Calculated properties

When Ta segregated at the Σ9 (114)[1-10] symmetric tilt grain boundary in bcc Mo (areal solute density 1/0.84 nm⁻²) is calculated with r2SCAN (remark: only its sign was checked against measurements), the Rice-Wang embrittlement energy per solute atom, signed negative for embrittlers and positive for cohesion enhancers, solute not redistributed after cleavage is 0.53 eV and the segregation-induced change in ideal work of fracture per unit area, solute staying at its as-cleaved site is 0.10 J m⁻².